First-principles data

| compound | space group | system | theory | volume [Å³/atom] |
|---|---|---|---|---|
| Fe2In3 | P-3m1 | +1% biaxial strain in the (0001) plane | HSE06 | 20.4 |
| thortveitite-type scandium pyrogermanate | #12 | - | LAK | 12.8 |
| SnGe₄Si₇ | #8 | (010) biaxial strain, ε = -3% | r²SCAN | 21.1 |
| Lu₄ZrSn₃O₁₄ | #166 | - | r²SCAN | 12.6 |